At the OFR2 level, iron(II) bromide [No. 164] shows a computed band gap of 0.18 eV.